Simulation summary

With DFT (r2SCAN), we obtain for Ir2ThSi2 [P4/nmm] (+3% equibiaxial strain in (001), other strain components zero) a softest optical mode frequency at q = 0 (negative if unstable) of 63.79 cm⁻¹.

Calculations on Ta4TiZrSi12 [P2] with PET-MAD-S 1.6 (machine-learned potential) yield a softest optical mode frequency at q = 0 (negative if unstable) of 117.7 cm⁻¹.

With MACE-MPA-0 (machine-learned potential), we obtain for SnGa3 [Cm] a softest optical mode frequency at q = 0 (negative if unstable) of 45.00 cm⁻¹.

With PET-OMAD-S (machine-learned potential), we obtain for Hf4CN2 [Cmme] a softest optical mode frequency at q = 0 (negative if unstable) of 65.10 cm⁻¹.